formula; symmetry; system; theory; remark; energy of substitution [eV]
Cs2CaCd2O4; C2/m; Se substituting for O (6-fold site), 1 in 12; HSE; -; 1.2
Sc3Te4 (scandium telluride); Pbam, #55; I atom occupying a Te lattice site (I_Te) (4-fold site), 1 in 16; HSE; -; 0.5
Zn3Sn2O7 (zinc tin oxide); Cmc2_1, #36; Mg atom occupying a Zn lattice site (Mg_Zn) (site 2 of 2), 1 in 12; optB88-vdW; doubtful: it includes the strain energy of another functional's geometry; -2.8
rock-salt AgBr; -; Cl atom occupying a Br lattice site (Cl_Br), 1 in 16; r²SCAN; -; -0.2
V3TaNb2C6 (vanadium tantalum niobium carbide); P-1, #2; Zr atom occupying a Nb lattice site (Zr_Nb), 1 in 4; PET-OMAD-S (machine-learned potential); -; -0.6
Zr2RuZn; P4/mmm; Os substituting for Ru, 1 in 8; HSE; -; 0.2
CaCdC2O6; R-3, #148; Ag atom occupying a Ca lattice site (Ag_Ca), 1 in 4; r2SCAN+rVV10; -; 8.0
ordered LiCl0.75Br0.25; Pm-3m, #221; Ag atom occupying a Li lattice site (Ag_Li) (next to 6 Cl), 1 in 16; SCAN; doubtful: it includes the strain energy of another functional's geometry; 3.1